{"compound": "reaction (Cp)* → CHCHCHCHCH* on Si-terminated hexagonal MoSi2(10-11)", "method": "harmonic transition-state theory on r2SCAN+rVV10//rev-vdW-DF2", "remark": "the same calculation in rev-vdW-DF2 missed its lab check on barriers", "log10 of the forward rate constant in s⁻¹ (200 °C)": 1.6, "log10 of the forward rate constant in s⁻¹ (300 °C)": 3.3, "log10 of the forward rate constant in s⁻¹ (400 °C)": 4.6, "log10 of the backward rate constant in s⁻¹ (300 °C)": -1.7}
{"compound": "AlRu", "space_group": "Pm-3m, cubic", "system": "W on the Ru site", "method": "r2SCAN", "relaxation volume (216-site supercell) [Å³]": 5.2, "distance from the defect atom to the nearest Al atom [Å]": 2.66, "displacement of the W defect atom from the center of its site [Å]": 0.19, "Bader charge of the W defect atom [e]": -0.28}
{"compound": "α-cristobalite SiO2(101) slab bearing 4.9 single silanols (≡Si-OH) per square nanometer of surface", "system": "band of the rock of CH3 bonded to O (6 modes per cell) at the reacting site after the step O-H* + Hf(OMe)4 → O-Hf(OMe)3* + MeOH, 1.6 nm² surface cell", "method": "PBEsol", "remark": "such values missed their lab check in r2SCAN+rVV10; the product may have lower forms", "harmonic wavenumber (intensity-weighted mean) [cm-1]": 1138}
{"compound": "Mo", "space_group": "Im-3m, cubic", "system": "randomly placed interstitial N atoms, concentration of 3.0 per 100 host sites", "method": "r2SCAN on PBEsol geometries", "density of states at the Fermi level [states/(eV atom)]": 0.59}
{"compound": "the aqueous cleavage of the Si-C bond of Si(OH)3-CH2SiH3 (a cluster model of SiC or SiCO) by OH⁻", "system": "no further explicit waters, etchant at 1 mol/L, associative path", "method": "DLPNO-CCSD(T)/CBS//B3LYP-D4 plus ωB97M-V/SMD solvation", "remark": "this method missed its lab check; with so few waters the separated reactants lie too high, so the etchant seems too reactive", "Gibbs energy of the reactant complex relative to the separated reactants (25 °C) [kJ/mol]": -48.0, "Gibbs energy of the first transition state relative to the separated reactants (Si-O forms, 25 °C) [kJ/mol]": 13.3, "Gibbs energy of the intermediate relative to the separated reactants (adduct, 25 °C) [kJ/mol]": -18.6, "Gibbs energy of the second transition state relative to the separated reactants (Si-C breaks and H transfer, 25 °C) [kJ/mol]": 37.2, "Gibbs energy of the product complex relative to the separated reactants (25 °C) [kJ/mol]": -119.8}
{"compound": "AlN(10-10) with coadsorbed NH2 and H, one on each first-layer Al and N atom, respectively", "system": "Al atom (in C2H6Al; bonded to 2 C, and to 2 N of the surface) of the adsorbed product of the step N-H* + AlMe3 → N-AlMe2* + CH4, 1.08 nm⁻² coverage", "method": "PBEsol ΔSCF on r2SCAN+rVV10 geometries", "remark": "not checked against measurements; the product may have lower forms", "core-level Al 2p3/2 binding-energy shift (relative to Al bonded to 3 C in gaseous AlMe3) [eV]": -2.29}
{"compound": "amorphous SiCN:H with a hydrogen content of 39 at.% (simulation cell Si36N22C28H54)", "system": "reaction Si-H + HBr → Si-Br + H2 of one molecule with one Si-H bond, for one reaction site picked to give a low-energy transition state, where H bonded to 1 Si is displaced from Si bonded to 1 H, 2 N and 1 C, breaking a 1.5 Å bond", "method": "r2SCAN on r2SCAN+rVV10 geometries", "remark": "barely checked against measurements; the glass is a bond-switching model; probably about 0.2 eV too low, to judge by coupled cluster on molecules", "transition-state energy (relative to the free gas and the empty glass) [eV]": 0.81, "activation barrier (from the molecule's lowest state beside the bond) [eV]": 1.06}
{"compound": "Ge", "space_group": "Fd-3m", "system": "ordered alloy with Ti on 1 of 16 Ge sites, neutral Ge15Ti cell of symmetry F-43m, in tension along [111], other stresses relaxed", "method": "r2SCAN", "true tensile stress (at 15% tensile strain) [GPa]": 12.4, "true tensile stress (at 17.5% tensile strain) [GPa]": 12.9, "true tensile stress (at 18.6% tensile strain) [GPa]": 12.9, "true tensile stress (at 20% tensile strain) [GPa]": 12.9}
{"compound": "Ge–Si bond cleavage in Ge(SiH3)3-SiH3 (a cluster model of SiGe) by HF in aqueous solution", "system": "direct reaction in 1 M etchant without forming an adduct, 3 extra explicit solvent waters", "method": "ωB97M-V/SMD//B3LYP-D4", "remark": "this method missed its lab check; ωB97M-V's barriers for Ge and SiGe are far above those from measured etch rates", "gas-phase electronic part of the Gibbs energy barrier at 25 °C [kJ/mol]": 193.1, "continuum solvation part of the Gibbs energy barrier at 25 °C [kJ/mol]": -39.5, "zero-point part of the Gibbs energy barrier at 25 °C [kJ/mol]": -2.6, "thermal enthalpy part of the Gibbs energy barrier at 25 °C [kJ/mol]": 0.3, "entropic (-TΔS) part of the Gibbs energy barrier at 25 °C [kJ/mol]": 51.4}
{"compound": "Si(100)-(2×1), with one Cl on each dimer atom", "system": "etch step (*Ge)(*Si)(*SiCl)SiCl + HCl(g) → (*Si)(*SiCl)SiCl2 + *GeH (HCl breaking the Si-Ge back bond; Ge in place of one of the site's Si neighbours), 1.18 nm² cell", "method": "r2SCAN+rVV10", "zero-point correction to the activation barrier (from the adsorbed state) [eV]": -0.05, "zero-point correction to the transition-state energy (relative to the separated reactants) [eV]": -0.03, "zero-point correction to the adsorption energy before reaction [eV]": 0.02, "zero-point correction to the reaction energy (from the separated reactants to the product) [eV]": 0.05}
{"compound": "gaseous WCl5", "system": "10 Pa in 100 Pa N2", "method": "unimolecular rate theory on r2SCAN-D4//PBE0-D3(BJ)", "remark": "the same calculation in ωB97M-V missed its lab check on main-group rates; spin-orbit coupling is treated only roughly", "log10 of an upper bound on the total one-step unimolecular decomposition rate in s⁻¹ (100 °C)": -22.4, "log10 of an upper bound on the total one-step unimolecular decomposition rate in s⁻¹ (200 °C)": -14.1, "log10 of an upper bound on the total one-step unimolecular decomposition rate in s⁻¹ (300 °C)": -8.8, "log10 of an upper bound on the total one-step unimolecular decomposition rate in s⁻¹ (400 °C)": -5.2, "temperature at which an upper bound on the total one-step unimolecular decomposition rate reaches 0.01 s⁻¹ [°C]": 530}
{"compound": "fluorine at the Σ3 (112)[1-10] symmetric tilt grain boundary in fcc rhodium", "system": "Rh-site substitution, d = 0.4 Å from the GB plane, GB area per solute 0.71 nm²", "method": "r2SCAN", "remark": "this method missed its lab check", "segregation energy from a substitutional site in bulk Rh (negative if bound) [eV]": -0.87}